[DFT (LDA)] trigonal ordered In₀.₅Ga₀.₅Se₀.₅Te₀.₅ (P3m1, #156), neutral Se monovacancy (site 1 of 3), relative to the pure elements, supercell of 36 atoms (remark: doubtful: it includes the strain energy of another functional's geometry): energy of formation = 2.5 eV
[DFT-PBEsol] hexagonal HfPdZn₄ (P6/mmm, #191), neutral N in an interstitial position, relative to the pure elements, supercell of 36 atoms: energy of formation = -0.6 eV
[HSE06+D3(BJ)] rhombohedral ordered In₀.₂₅Ga₀.₇₅S (R3m, #160), neutral interstitial Ga, relative to the pure elements, supercell of 32 atoms (remark: doubtful: it includes the strain energy of another functional's geometry): energy of formation = 2.1 eV
[DFT (LDA)] orthorhombic YCu₃Al₂ (Cmcm, #63), neutral antisite Al on the Y sublattice, relative to the pure elements, supercell of 24 atoms (remark: doubtful: it includes the strain energy of another functional's geometry): energy of formation = 2.2 eV
[DFT (r2SCAN)] cubic Ag₃VSe₄ (P4̄3m, #215), neutral vanadium monovacancy, relative to the pure elements, supercell of 32 atoms: energy of formation = 6.0 eV
[AM05] orthorhombic Hf₂Ga₂Al (Fdd2, #43), neutral N in an interstitial position, relative to the pure elements, supercell of 30 atoms (remark: doubtful: it includes the strain energy of another functional's geometry): energy of formation = -1.1 eV
[hybrid DFT (HSE06)] cubic ordered Mg₀.₅Zn₀.₅Ni₂ (F4̄3m, #216), neutral antisite Ni on the Zn sublattice, relative to the pure elements, supercell of 24 atoms (remark: doubtful: it includes the strain energy of another functional's geometry): energy of formation = 0.9 eV
[r²SCAN+D3(BJ)] ZrTiPd2Cu2Al2 (P-4m2), neutral Ti-on-Zr antisite, 32-atom cell, from the pure elements (remark: doubtful: it includes the strain energy of another functional's geometry): energy of formation = 0.4 eV